Simulation summary

In4AlN2As3 (11-20) surface in R3m, rhombohedral, slab thickness = 7.8 Å by BLYP => electron affinity 4.10 eV
Pb2SeTe (11-20) surface in R3m, rhombohedral, slab thickness = 6.5 Å by r²SCAN => electron affinity 3.56 eV
Sc2Bi2Sb2Te9 in Cm, monoclinic, atomically thin sheet, 2-layer by vdW-DF-cx => electron affinity 4.21 eV
SrTlO2Br in P21/m, (010) surface, 8.7 Å film by optPBE-vdW => electron affinity 3.67 eV
FrTlCl3, (110) slab, ca. 8 Å thick, outermost chlorine exchanged for iodine by r²SCAN => electron affinity 4.82 eV
SrHfP2 (11-20) surface in R3m, rhombohedral, slab thickness = 7.6 Å by HISS => electron affinity 2.90 eV
Ba2TiS3Se in Immm, (010) surface, 4.9 Å film by HISS => electron affinity 2.90 eV
In2AlN2As (100) surface in Imm2, orthorhombic, slab thickness = 7.3 Å by r²SCAN => electron affinity 4.32 eV
MgVI4 in P2/m, sheet, 2 layers by HSE06+D3 => electron affinity 2.79 eV
PdSnSe4, neutral missing Sn atom in a sheet, 36 atoms/cell by PBEsol => electron affinity 5.04 eV
Cd4HgS3Se2 (100) surface in Imm2, orthorhombic, slab thickness = 8.4 Å by PBEsol => electron affinity 4.49 eV
KCdSbCl6 in P312, (11-20) surface, 6.8 Å film by N12 => electron affinity 3.41 eV
Ge2SeTe (010) surface in Cm, monoclinic, slab thickness = 4.0 Å by HSE06 => electron affinity 3.87 eV
CaMg2S3 (010) surface in Immm, orthorhombic, slab thickness = 10.8 Å by SCAN+rVV10 => electron affinity 1.75 eV
disodium cyanamide (Na2CN2) in C2/m, monoclinic, (010) face, slab thickness = 19.8 Å by N12 => electron affinity 1.43 eV
ScTaCo2Bi2 (100) surface in Pmn21, orthorhombic, slab thickness = 6.4 Å by HLE16 => electron affinity 4.37 eV
Mg2CdZn2Se5 in R3m, (11-20) surface, 4.1 Å film by HISS => electron affinity 3.11 eV
Ga4TeSeS2 in Pm, monoclinic, atomically thin sheet, 3-layer by r2SCAN+D3(BJ)-ATM (remark: doubtful) => electron affinity 3.65 eV
Mo2SSe2Te, atomically thin sheet by TASK (remark: doubtful) => electron affinity 3.36 eV
HfZr2S6, atomically thin sheet by HSE12s => electron affinity 5.11 eV
lead selenate (PbSeO4) in P21/c, monoclinic, (001) face, slab thickness = 10.5 Å by mBEEF => electron affinity 4.01 eV
MgPbS2 (100) surface in C2/m, monoclinic, slab thickness = 14.0 Å by mBEEF => electron affinity 3.05 eV
MgHg3SeTe3 in R3m, (11-20) surface, 6.8 Å film by HISS => electron affinity 3.90 eV
Y3Sc2InN6 (010) surface in Cmmm, orthorhombic, slab thickness = 7.1 Å by GAM => electron affinity 2.20 eV